First-principles data

spinel cadmium gallate, P = 4 GPa by HSE06 -> volume per atom 11.2 A^3/atom
Nb4Zn3 (space group P6/mmm) by PBEsol -> B0 172 GPa
Co3CuN (space group Pm-3m) by r2SCAN -> net magnetization 1.00 Bohr magnetons per atom
Hf2ZrSe4Te2 (space group Cm), at 8 GPa by r2SCAN+rVV10 -> theoretical E_gap 0.00 eV
zinc metasilicate (ZnSiO3) (space group Pmma) by r2SCAN+rVV10 (remark: doubtful) -> hole conductivity effective mass (directional harmonic mean) 1.799 m₀
Cu2CoGeTe4 (space group I-42m) by HSE06 (remark: not the ground state) -> largest atomic spin magnetic moment 2.455 μB
Co2Pd3Fe (space group Pmm2), -0.5% axial strain in the [001] direction by r2SCAN -> electronic DOS in a window of about ±0.2 eV centered on the Fermi energy 0.798 states/eV per atom, spin polarization near the Fermi level -68.67 %, largest atomic spin magnetic moment 3.250 μB
W4Te3 (space group R-3m) by rev-vdW-DF2 -> volume per atom 20.1 A^3/atom
GdCoPb5 (space group P4/mmm), +2% biaxial strain in the (001) plane, other dimensions held by HSE06 (remark: doubtful) -> spin polarization near the Fermi level -7.19 %
C10H9NO2 (space group P21), at 2 GPa by HSE06+D3(BJ) -> theoretical lowest direct bandgap 3.921 eV
ZnBiAlSeTe3 (space group P1) by PBEsol -> enthalpy of formation -0.31 eV per atom
CuS2F (space group C2221) by SG4 -> volume per atom 15.3 A^3/atom